Compound; Symmetry; Case; Functional; Remark; Result
Si(100)-(2×1), with one H on each dimer atom; -; reaction Si-H* + MoOF4 → Si-(MoOF4·H)*, 1.18 nm² cell, gas at 10 Pa; transition-state theory on HSE06-D3(BJ)//r2SCAN+rVV10; "r2SCAN+rVV10 missed its lab check on sticking probabilities; an electron probably moves on adsorption; its electronic state is in doubt; the product can fall back, so it assumes a further step that takes 1 s; with estimated vibrations"; "log10 of the site-normalised net rate (s⁻¹) at 150 °C, parallel reactions not considered -12.3; log10 of the site-normalised net rate (s⁻¹) at 250 °C, parallel reactions not considered -12.4; log10 of the site-normalised net rate (s⁻¹) at 350 °C, parallel reactions not considered -12.4; log10 of the site-normalised net rate (s⁻¹) at 450 °C, parallel reactions not considered -12.5"
clean (111)-oriented copper surface; -; one impact of a neutral 15 eV Ar atom, 0° off-normal, 0 K slab, initial line of flight 0.71 and 1.90 Å from two Cu atoms of the top layer, depth z positive into the slab from the outermost host atom; r2SCAN molecular dynamics; one trajectory, not a mean; increase in potential energy at t = 174.8 fs 6.06 eV
monoclinic HfO2; P21/c; In on Hf's site next to S on O's site, charge +3, at a 4-fold site of O, C1 symmetry; PBEsol at r2SCAN's lattice; -; interatomic distance d_S–O from the defect S, averaged over 2 adjacent O atoms 1.618 Å
rhombohedral indium gallium zinc oxide; R3m, no. 160; La atom occupying a Zn lattice site, ordered structure, charge state +1, phonon-carrier scattering neglected, defect concentration 1×10²⁰ cm⁻³, directionally averaged; PBEsol (partly with r2SCAN force constants) + T-matrix and Boltzmann transport; "the same calculation in r2SCAN missed its lab check on dopants that give free carriers; the defect's scattering is probably a little low; the real, disordered material conducts heat much less well"; lattice thermal conductivity at 300 K with defect scattering from force-constant changes only 15.5 W m⁻¹ K⁻¹
Ru(0001), with a quarter layer of O in hcp hollows (2×2); -; "surface Ru atom (bonded to 9 Ru, and to Cl of the adsorbate; 1.2 Å below the adsorbate-free surface's top heavy atom) beside intact adsorbed SiCl4, coverage 0.99 per nm²"; PBEsol ΔSCF on r2SCAN+rVV10 geometries; "its lab check passed, but had no case like this; at best metastable, as a reacted form is lower"; "Ru 3d5/2 core-level binding energy relative to E_F (calibrated against one experimental peak) 279.63 eV; ΔE_B(Ru 3d5/2) relative to the substrate line -0.36 eV"
bare Mo(110); -; butyltrihydroxysilane adsorbed, 1.12 nm² cell, gas at 10 Pa; transition-state theory on optB88-vdW//r2SCAN+rVV10; not checked against measurements; common logarithm of the fraction of sites occupied by the intact molecule at equilibrium at 250 °C, disregarding reactions -0.3
Si-terminated (210) surface of TiSi (indexed with b < c < a) with a layer of adsorbed N atoms; -; A = 0.97 nm²; optB88-vdW//rev-vdW-DF2; not checked against measurements; "integral formation energy per adsorbate at 1.0 nm⁻², referred to gaseous N2 -1.24 eV; integral formation energy per adsorbate at 4.1 nm⁻², referred to gaseous N2 -1.24 eV; integral formation energy per adsorbate at 6.2 nm⁻², referred to gaseous N2 -1.14 eV; integral formation energy per adsorbate at 8.2 nm⁻², referred to gaseous N2 -1.08 eV"
Q³ α-cristobalite SiO2(101) surface (4.9 SiOH nm⁻²); -; band of the bend of OH bonded to Si (4 modes per cell) at the reacting site after the step O-H* + SiMe3Cl → O-SiMe2Cl* + CH4, simulation cell of 1.6 nm²; PBEsol; "not checked against measurements; the product may have lower forms"; IR band intensity per simulation cell (electric field along the surface normal) 180 km/mol